First-principles data

formula; space group; functional; remark; softest optical mode frequency at q = 0 (negative if unstable) [1/cm]
intermetallic AgZn5; P4/mmm; PET-OMAD-S (machine-learned potential); -; 51.59
intermetallic Ti2Co2Al; Immm; EAM (force field); doubtful: it relaxed to a cell whose proportions differ from the given one's by over 8%; -70.34
intermetallic MgRhNiIn; F-43m; PBEsol; -; 147.0
ordered Hg0.75Zn0.25Se0.5Te0.5; R3m; LDA; -; 22.82